Simulation summary

1. NiLa<sub>5</sub>Ge<sub>2</sub> [Pbam]: r²SCAN avg. Bader charge (La) 1.12 e, avg. Bader charge (Ni) -1.74 e, avg. Bader charge (Ge) -1.92 e
2. MnCr<sub>2</sub>Si [Immm]: r²SCAN avg. Bader charge (Cr) 0.34 e, avg. Bader charge (Mn) -0.24 e, avg. Bader charge (Si) -0.44 e
3. AlNi<sub>8</sub>Lu<sub>3</sub> [P6<sub>3</sub>/mmc]: r²SCAN avg. Bader charge (Lu) 1.51 e, avg. Bader charge (Ni) -0.76 e, avg. Bader charge (Al) 1.52 e
4. Rh<sub>3</sub>Sc [P6<sub>3</sub>/mmc]: r²SCAN avg. Bader charge (Sc) 1.61 e, avg. Bader charge (Rh) -0.54 e
5. Rb2AgAcBr6 [P21/c]: r2SCAN+rVV10 avg. Bader charge (Rb) 0.85 e, avg. Bader charge (Ag) 0.56 e, avg. Bader charge (Ac) 2.14 e, avg. Bader charge (Br) -0.73 e
6. SnZnCs<sub>2</sub> [Cmcm]: r²SCAN avg. Bader charge (Cs) 0.67 e, avg. Bader charge (Zn) -0.27 e, avg. Bader charge (Sn) -1.07 e
7. AlSrSi [I4<sub>1</sub>md]: r²SCAN avg. Bader charge (Sr) 1.32 e, avg. Bader charge (Al) 1.00 e, avg. Bader charge (Si) -2.32 e
8. CoZrGe<sub>2</sub> [P4/nmm]: r²SCAN avg. Bader charge (Zr) 1.58 e, avg. Bader charge (Co) -0.29 e, avg. Bader charge (Ge) -0.65 e
9. C<sub>14</sub>H<sub>14</sub>O<sub>4</sub> [P-1]: r2SCAN+rVV10 avg. Bader charge (C) 0.24 e, avg. Bader charge (H) 0.10 e, avg. Bader charge (O) -1.21 e
10. Pt<sub>5</sub>Ge<sub>2</sub> [C2/c]: r²SCAN avg. Bader charge (Pt) -0.34 e, avg. Bader charge (Ge) 0.85 e
11. In<sub>2</sub>Au<sub>4</sub>Rb [I4/mcm]: r²SCAN avg. Bader charge (Rb) 0.75 e, avg. Bader charge (Au) -0.55 e, avg. Bader charge (In) 0.72 e
12. GaPd<sub>9</sub>Ta<sub>2</sub> [P4/mmm]: r²SCAN avg. Bader charge (Ta) 1.61 e, avg. Bader charge (Pd) -0.42 e, avg. Bader charge (Ga) 0.57 e
13. SrPtO3 [P63mc]: r²SCAN avg. Bader charge (Sr) 1.68 e, avg. Bader charge (Pt) 1.44 e, avg. Bader charge (O) -1.04 e
14. Zn<sub>2</sub>IrTi [Pmmn]: r²SCAN avg. Bader charge (Ti) 1.46 e, avg. Bader charge (Ir) -1.55 e, avg. Bader charge (Zn) 0.04 e
15. hydrochlorothiazide form I (C<sub>7</sub>H<sub>8</sub>ClN<sub>3</sub>O<sub>4</sub>S<sub>2</sub>): r2SCAN+rVV10 avg. Bader charge (C) 0.16 e, avg. Bader charge (H) 0.30 e, avg. Bader charge (O) -1.39 e, avg. Bader charge (N) -1.38 e, avg. Bader charge (S) 3.21 e, avg. Bader charge (Cl) -0.20 e
16. PdRuZr<sub>4</sub> [Cmmm]: r²SCAN avg. Bader charge (Zr) 0.90 e, avg. Bader charge (Ru) -1.76 e, avg. Bader charge (Pd) -1.45 e
17. InFe<sub>4</sub>Y<sub>4</sub> [C2/m]: r²SCAN avg. Bader charge (Y) 1.42 e, avg. Bader charge (Fe) -1.17 e, avg. Bader charge (In) -1.00 e
18. Sr2MnRh4Sb3 [P-4m2]: r²SCAN avg. Bader charge (Sr) 1.40 e, avg. Bader charge (Mn) 0.68 e, avg. Bader charge (Rh) -0.85 e, avg. Bader charge (Sb) -0.03 e
19. Tl<sub>5</sub>SbSe<sub>4</sub> [C2/m]: r2SCAN+rVV10 avg. Bader charge (Tl) 0.45 e, avg. Bader charge (Sb) 1.04 e, avg. Bader charge (Se) -0.82 e
20. AgCa<sub>2</sub>F<sub>6</sub> [P4<sub>2</sub>/mnm]: r²SCAN avg. Bader charge (Ag) 1.30 e, avg. Bader charge (Ca) 1.69 e, avg. Bader charge (F) -0.78 e
21. Ni<sub>16</sub>Cr<sub>6</sub>Si<sub>7</sub> G phase: r²SCAN avg. Bader charge (Cr) 0.83 e, avg. Bader charge (Ni) -0.49 e, avg. Bader charge (Si) 0.41 e
22. CuNi [Pnma]: r²SCAN avg. Bader charge (Ni) -0.02 e, avg. Bader charge (Cu) 0.02 e
23. AuAsS<sub>4</sub> [P-1]: r2SCAN+rVV10 avg. Bader charge (Au) 0.45 e, avg. Bader charge (As) 1.19 e, avg. Bader charge (S) -0.41 e
24. Li2FeScO4 [Imma]: r2SCAN+U avg. Bader charge (Li) 0.91 e, avg. Bader charge (Fe) 1.86 e, avg. Bader charge (Sc) 2.04 e, avg. Bader charge (O) -1.43 e